1. HfB$_{2}$ (P6/mmm), dissolved Co, rich limits set by the pure elements or spontaneous vacancies, ignoring other compounds: optB86b-vdW on r²SCAN geometries (remark: not checked against measurements; may not be converged with the cell's size; this route is in doubt) Hf-rich equilibrium activation enthalpy of interstitial diffusion, with its most stable site as the zero of energy 6.98 eV, B-rich equilibrium activation enthalpy of interstitial diffusion, with its most stable site as the zero of energy 6.68 eV
2. amorphous mixed oxide of indium, gallium and zinc in the atomic proportions 10:1:1, In atom (neighbours O at 2.09, 2.11, 2.19, 2.25, 2.26 and 2.37 Å; nearest metal Zn at 3.05 Å; 3.0 Å from the defect) at interstitial H (charge +1; as a hydroxyl; nearest metals Zn at 2.5 Å, In at 2.8 Å, In at 2.9 Å, In at 2.9 Å and In at 3.0 Å): LAK on r²SCAN geometries (remark: such values missed their lab check, which had only other elements; a learned potential made the glass) nuclear quadrupole interaction constant C_Q(¹¹⁵In) -157 MHz, EFG tensor asymmetry 0.53
3. Sb$_{2}$Te$_{3}$, recoiling Sb atom, tetradymite structure, bonded to 6 Te, 140-atom cell at 0 K, at r2SCAN+rVV10's lattice, kicked along [-0.07 1 -0.93 -0.04], 44° from pointing at a bonded neighbour, on a line that passes 2.0 Å from the Sb atom 3.8 Å ahead: r²SCAN molecular dynamics (remark: not checked against measurements; from the kinematics of one head-on collision with a free atom) minimum incident H ion energy to transfer the threshold displacement energy (any surviving defect) 292 eV, minimum incident He ion energy to transfer the threshold displacement energy (any surviving defect) 77.2 eV, minimum incident B ion energy to transfer the threshold displacement energy (any surviving defect) 31.8 eV, minimum incident F ion energy to transfer the threshold displacement energy (any surviving defect) 20.4 eV, minimum incident Ar ion energy to transfer the threshold displacement energy (any surviving defect) 12.8 eV, minimum incident As ion energy to transfer the threshold displacement energy (any surviving defect) 10.1 eV
4. [Ti(C$_{4}$H$_{3}$O$_{5}$)(OH)$_{3}$]²⁻ in aqueous solution, distorted octahedral, singlet, ligand bound by 1 alcohol O and 2 carboxyl O; ligand, in any protonation state: L-malate: ωB97M-V/SMD//B3LYP-D4 with no outer waters Ti IAO atomic charge 1.45 e, intrinsic atomic orbital charge on the L-malate ligand -2.06 e, mean q$_{IAO}$ per OH ligand -0.46 e, max q$_{IAO}$(H) 0.393 e
5. hydroxylated anatase TiO$_{2}$(001) surface (4.7 terminal OH/nm²), surface O atom (bonded to Ti, and to Ti of the adsorbate; 0.1 Å above the adsorbate-free surface's top heavy atom; one of 2 alike) beside the adsorbed product of the step O-H* + O-Ti(C5H5)(NMe2)2* → (O)2Ti(C5H5)(NMe2)* + HNMe2 (earlier: TiCp(NMe2)3 binds at O-H and loses NMe2 as HNMe2), coverage 0.78 per nm²: PBEsol ΔSCF on r²SCAN+rVV10 geometries (remark: its lab check passed, but had no case like this; the real surface's full reconstruction is left out; the product may have lower forms) O 1s core-level binding energy (CLBE, from the surface's pre-adsorption vacuum level, aligned to one measured peak) 535.58 eV, O 1s CLS relative to the substrate component -0.11 eV
6. 4H-SiC, B replacing C paired with vanadium replacing Si, 4H polytype, charge -1, spin 1/2, on the quasi-cubic site of C and the quasi-cubic site of Si, about Cs symmetry, nucleus: V with 3 C at 1.97 to 1.98 Å and 1 B at 2.00 Å, part of the defect and with the most spin: HSE06 (remark: transition-metal guests' couplings missed their lab check; a mean over unlike nuclei or directions; sensitive to the k-mesh; the orbital term is left out, and may be large) ⁵¹V principal hyperfine parameter A$_{ii}$ closest to zero 28.6 MHz, intermediate-magnitude principal value of the ⁵¹V hyperfine tensor 28.7 MHz, A(⁵¹V) principal value (largest in magnitude) -229 MHz, ⁵¹V isotropic HFCC (core polarisation only) -249 MHz
7. Nb(110) with 0.8 F per nm² on its terrace, etch step *NbO + *F → NbOF(g) (the Nb is an adatom, and takes F from the terrace), 1.23 nm² cell: rev-vdW-DF2//r²SCAN+rVV10 (remark: not checked against measurements; its electronic state is in doubt) energy change of the surface reaction up to the adsorbed products, without desorption -0.28 eV
8. bare (10-10) facet of hexagonal wurtzite ZnO, surface Zn atom (bonded to 3 O, and to Cl of the adsorbate; level with the adsorbate-free surface's top heavy atom; Zn-O 1.94 to 2.08 Å, Zn-adsorbate Cl 2.29 Å) beside reacted HCl (split into Cl (on Zn) and H (on O)), coverage 0.75 per nm²: r²SCAN ΔSCF on r²SCAN+rVV10 geometries (remark: its lab check passed, but had no case like this; its calibration, in a metal, may not carry over; other products may be lower) Zn 2p3/2 core-level binding energy (CLBE, from the surface's pre-adsorption vacuum level, aligned to one measured peak) 1026.99 eV
9. the reactant complex of the gas-phase oxidative addition Cu(acac) + H2O → CuH(acac)(OH), singlet; acac: acetylacetonate: r²SCAN-D4//ωB97X-D3(BJ) (remark: not checked against measurements) enthalpy relative to the separated reactants at 298 K -75.6 kJ mol⁻¹
10. Zr/AlN(10-10) (single adatom, bare surface): transition-state theory on r²SCAN+rVV10 (remark: this method missed its lab check on barriers; assumes that the spin changes freely along the path) hopping rate per path in the second easiest direction at 25 °C 1.6e-34 s⁻¹, hopping rate per path in the second easiest direction at 100 °C 4.5e-25 s⁻¹, hopping rate per path in the second easiest direction at 250 °C 2.7e-14 s⁻¹, hopping rate per path in the second easiest direction at 400 °C 2.5e-08 s⁻¹
11. a-InGaO (In:Ga = 1:2), O atom (bonded to 3 Ga; 3.55 Å from the defect) at interstitial H (charge -1; as a hydroxyl; nearest metals Ga at 2.4 Å, In at 2.7 Å, Ga at 2.8 Å, Ga at 3.1 Å and Ga at 3.2 Å): r2SCAN (remark: not checked against measurements; a learned potential made the glass; metals trap two of the electrons, and in HSE06 such forms are almost never as stable as charge +1; includes a lasting rearrangement of the glass; without the cell's charged background, about 0.2 eV higher per unit of positive charge; with the core hole its sign may differ) ΔE$_{B}$(O 1s, initial state) with respect to the pristine-film O average 0.09 eV, initial-state O 1s core-level binding energy shift relative to the same atom in the defect-free structure -0.13 eV
12. third intermediate in the aqueous cleavage of the Ge-N bond of GeF3-NHGe(OH)3 (a cluster model of the oxidised surface of a nitride of Ge) by water, 3 further explicit waters, in pure water, associative path; at this point: adduct: ωB97M-V/SMD//B3LYP-D4 Wiberg bond index of the Ge–N bond to the leaving group 0.59, intrinsic atomic orbital (IAO) charge on the Ge center 1.86 e, IAO charge q(N) of the leaving atom -0.90 e, WBI(Ge–O, new bond) 0.76
13. molybdenite (MoS$_{2}$) (P6$_{3}$/mmc), Se–vacancy complex (Se$_{\mathrm{S}}$–V$_{\mathrm{S}}$), 2H polytype, at the measured lattice, charge 0, atom: Se with 3 Mo at 2.51 to 2.55 Å and 3 S at 3.10 to 3.21 Å, part of the defect: HSE06 ΔSCF on r²SCAN geometries (remark: such values missed their lab check, which had only other elements) ΔE$_{B}$(Se 3d) relative to Se_S (q = 0) -0.02 eV
14. θ-Al$_{2}$O$_{3}$ (C2/m), Hf–Mg complex (Hf$_{\mathrm{Al}}$–Mg$_{\mathrm{Al}}$), charge -1, spin 1/2, on the Al site with 6 O at a mean 1.93 Å and the Al site with 6 O at a mean 1.93 Å, about C1 symmetry, nucleus: Al with 6 O at 1.82 to 1.94 Å, 3.04 Å from the atom with the most spin: PBEsol on HSE06 geometries local spin population from Voronoi analysis 0.013 electrons
15. a-InZnO (In:Zn = 5:1), O atom (bonded to 3 In; to 4 In without the defect; 2.02 Å from the defect) at an O vacancy holding one H (charge +1; as H on metal; the missing O was bonded to 3 In; nearest metals In at 1.9 Å, In at 2.0 Å, In at 2.1 Å, Zn at 3.5 Å and In at 3.5 Å): LAK on r²SCAN geometries (remark: such values missed their lab check; a learned potential made the glass) oxygen-17 quadrupolar coupling C_Q -3.45 MHz
16. transfer of one hydrogen atom from CH$_{3}$OH* to the surface, leaving CH$_{2}$OH*, on Rh(111) initially covered with 1.9 Cp rings/nm², 1.57 nm² cell: r²SCAN+rVV10//rev-vdW-DF2 (remark: not checked against measurements; the slab's lower magnetic state isn't used) reaction energy relative to isolated adsorbed species, without coadsorbate interactions -0.25 eV